First-principles data

Within r²SCAN, Ra3HgTa2O9 (P-3m1) is found to have an electron density-of-states effective mass of 1.1 m_0, an effective DOS Nc (T = 300 K) of 2.9e+19 cm⁻³, a ΔE to next CB of 0.89 eV, an effective hole mass of 0.86 m_0, an effective hole mass for density of states calculations of 5.3 m_0 and an effective DOS Nv (T = 300 K) of 3e+20 cm⁻³.

Within r²SCAN, Al2Au4MgLa (R-3m, #166) is found to have an unscreened Drude plasma energy of 5.50 eV, a smallest principal value of unscreened ħω_p of 4.12 eV, a lowest plasmon excitation energy of 12.55 eV, a Q_LSP (−ε′/ε″) at 633 nm of 0.65, a fraction of incident sunlight absorbed by an opaque specimen of 30 % and a fraction of daylight transmitted by a 10-nm-thick film of 28 %.